Computed values

| crystal | symmetry | system | method | cleaving energy [J/m^2] |
|---|---|---|---|---|
| trigonal Y2GeCl2 | P-3m1, No. 164 | atomically thin sheet, 2 layers thick | HSE06+D3 | 0.18 |
| rhombohedral PbAt2 | R-3m, No. 166 | atomically thin sheet, 3 layers thick | rVV10 | 0.30 |
| Sn3S4Se2 | C2/m | sheet, 2 layers | r²SCAN+D3(BJ) | 0.29 |
| rhombohedral ScHCl | R-3m, No. 166 | atomically thin sheet, 1 monolayer | rVV10 | 0.31 |
| trigonal AgScP2Se6 | P-31c, No. 163 | atomically thin sheet, 3 layers thick | rVV10 | 0.37 |
| monoclinic NbZrHf2S8 | Pm, No. 6 | atomically thin sheet, 1 monolayer | rVV10 | 0.40 |
| HfTaSe2Te2 | P2/m | sheet, 2 layers | r²SCAN+D3(BJ) | 0.43 |
| monoclinic Ga3In3S2Te4 | Cm, No. 8 | atomically thin sheet, 3 layers thick | rVV10 | 0.34 |
| NbSn2S4Se2 | C2/m | sheet, 3 layers | r²SCAN+D3(BJ) | 0.32 |
| rhombohedral AlSiTe | R-3m, No. 166 | atomically thin sheet, 2 layers thick | rVV10 | 0.33 |
| tetragonal YbOBr | P4/nmm, No. 129 | atomically thin sheet, 1 monolayer | SevenNet-l3i5+D3(BJ) (machine-learned potential) | 0.34 |
| monoclinic NbSe2I2 | C2/m, No. 12 | atomically thin sheet, 2 layers thick | rev-vdW-DF2 | 0.23 |